| Compound | System | Functional | Remark | ²⁷Al Fermi contact coupling A_iso [MHz] | ²⁷Al anisotropic hyperfine constant b (A∥ = a + 2b) [MHz] |
|---|---|---|---|---|---|
| wurtzite aluminum nitride | Hf at the Al position neighboring a N interstitial (Hf_Al–N_i), charge +1, spin 1/2, about C1 symmetry, nucleus: Al with 4 N at 1.86 to 1.93 Å, 2.35 Å from the atom with the most spin | DD-PBE0 on HSE06 geometries | the isotropic part lacks core polarization | 22.3 | 4.54 |
| α-aluminum oxide | Rh at the Al position (RhAl), charge -3, spin 1/2, about C1 symmetry, nucleus: Al with 3 O at 1.78 Å, 2.29 Å from the atom with the most spin | DD-PBE0 on HSE06 geometries | this charge is never the stable one; the isotropic part lacks core polarization | -63.5 | -1.95 |